DFT results

r2SCAN+rVV10 predicts that hexagonal germanium selenide in P63mc has a G of 14 GPa and a Young's modulus of elasticity of 36 GPa.
DFT (r2SCAN) predicts that hexagonal NbGaAl4 in P6322 has a calculated density of 4.67 g/cc, a cohesion energy of 4.14 eV atom⁻¹ and an electronic DOS g(EF) of 0.604 per eV per atom.